Simulation summary

[PET-MAD-S 1.6+D3(BJ) (machine-learned potential)] monoclinic ordered MgZr0.5Ti0.5N2 (P2/m), niobium substituting for zirconium (NbZr), 1 in 4: substitution energy E_sub = 1.19 eV
[PBEsol] monoclinic ordered Sr0.5Ca0.5N2 (C2), lutetium substituting for strontium (LuSr), 1 in 4: substitution energy E_sub = -0.40 eV
[SevenNet-l3i5 (machine-learned potential)] tetragonal Sr6NbO8 (I4/mmm), nitrogen substituting for oxygen (NO) (6-fold site), 1 in 16: substitution energy E_sub = 3.28 eV
[r2SCAN+SOC] V2CoPd (P4/mmm), Ag substituting for Pd, 1 in 8 (remark: doubtful: it includes the strain energy of another functional's geometry): substitution energy E_sub = 1.28 eV
[MACE-MPA-0 (machine-learned potential)] mitrofanovite Pt3Te4 (R-3m), gold substituting for platinum (AuPt) (next to 6 Te), 1 in 12: substitution energy E_sub = 1.16 eV
[r2SCAN+D3(BJ)] In5Al2Sb7 (Cm), Ga substituting for Al (site 1 of 2), 1 in 6: substitution energy E_sub = 0.10 eV
[MS0] half-Heusler TiPtGe, zirconium substituting for platinum (ZrPt), 1 in 8 (remark: doubtful: it includes the strain energy of another functional's geometry): substitution energy E_sub = 6.11 eV
[r2SCAN] triclinic Sc5SiTe5 (P-1), selenium substituting for tellurium (SeTe) (site 3 of 3), 1 in 15: substitution energy E_sub = -0.77 eV
[SevenNet-l3i5 (machine-learned potential)] tetragonal ScHfTi2Sb2 (I4mm), molybdenum substituting for titanium (MoTi), 1 in 10: substitution energy E_sub = 0.63 eV
[r2SCAN] WC-type HfS (P-6m2), Se substituting for S, 1 in 18: substitution energy E_sub = 0.91 eV
[r2SCAN] tetragonal YAuBi2 (P4/mmm), tin substituting for bismuth (SnBi), 1 in 16: substitution energy E_sub = -0.09 eV
[r2SCAN+rVV10] cubic TaRuCoZn (F-43m), platinum substituting for ruthenium (PtRu), 1 in 8: substitution energy E_sub = 0.06 eV
[LDA] Sn3Ge4S3Se4 (Cm), Li substituting for Ge (site 2 of 4), 1 in 12 (remark: doubtful: it includes the strain energy of another functional's geometry): substitution energy E_sub = -1.63 eV
[r2SCAN] Ti4CrCN4 (R3m), Pb substituting for Ti (site 2 of 4), 1 in 16: substitution energy E_sub = 9.66 eV
[optB88-vdW] tetragonal Ba2Nb5O9 (P4/mmm), cesium substituting for barium (CsBa), 1 in 4 (remark: doubtful: it includes the strain energy of another functional's geometry): substitution energy E_sub = 2.41 eV
[PBEsol] B2 IrAl, gold substituting for iridium (AuIr), 1 in 16: substitution energy E_sub = 2.08 eV
[r2SCAN] orthorhombic MgScTiS4 (Imma), hafnium substituting for titanium (HfTi), 1 in 4: substitution energy E_sub = -0.80 eV
[PET-OMat-S (machine-learned potential)] monoclinic Ag3Cu2InSn2 (Pm), cadmium substituting for silver (CdAg) (next to 2 Ag, 4 Cu, 2 In and 3 Sn), 1 in 12: substitution energy E_sub = 0.12 eV
[r2SCAN+D3(BJ)-ATM] monoclinic LiBa2AlS4 (P21/m), chlorine substituting for sulfur (ClS) (site 1 of 3), 1 in 16: substitution energy E_sub = 1.01 eV
[r2SCAN] monoclinic CdZn2Se2Te (Cm), chlorine substituting for selenium (ClSe) (next to 4 Zn), 1 in 12 (remark: doubtful): substitution energy E_sub = 1.29 eV
[r2SCAN] monoclinic Ge5Si2 (Cm), boron substituting for silicon (BSi) (site 3 of 4), 1 in 12 (remark: doubtful): substitution energy E_sub = 0.98 eV
[r2SCAN] tetragonal Ag7Al (P4/mmm), nickel substituting for aluminum (NiAl), 1 in 4 (remark: doubtful): substitution energy E_sub = 0.89 eV
[PET-OMat-S (machine-learned potential)] monoclinic Zr5TaSb2 (C2/c), lead substituting for antimony (PbSb), 1 in 8: substitution energy E_sub = 1.20 eV
[HSE06] K2NiF4-type calcium orthosilicate, lead substituting for silicon (PbSi), 1 in 5: substitution energy E_sub = 8.66 eV